First-principles data

| Crystal | Space group | Functional | Mean nearest-neighbour (NN) distance of gallium for a coordination number of 4 [angstrom] | Mean nearest-neighbour (NN) distance of aluminum for a coordination number of 4 [angstrom] |
|---|---|---|---|---|
| AlGa7As4Sb4 | Pm, #6 | r²SCAN | 2.561 | 2.560 |